DFT results

formula, system, theory, remark, result
bare TiN(100), "band of the antisymmetric C-H stretch of CH3 bonded to Si (4 modes per cell) at the reacting site after the step SiMe3Cl → SiMe3* + Cl*, 1.2 nm² cell", r2SCAN+rVV10, the product may have lower forms, mean length of the stretching bonds 1.096 Å; Cartesian force constant between the bond's two atoms (along the bond) 29.8 eV/Å²
gas-phase ligand exchange via proton transfer ScCl₃ + CH₃C(O)OH → Sc(CH₃C(O)O)Cl₂ + HCl, -, ωB97X-D3(BJ), -, Sc-Cl distance (reacting bond in the first reactant) 2.27 Å; Sc-Cl Mayer bond order (reacting bond in the first reactant) 1.09; Hirshfeld charge on the Sc in the first reactant 0.70 e; H-O distance (reacting bond in the second reactant) 0.97 Å; H-O Mayer bond order (reacting bond in the second reactant) 0.95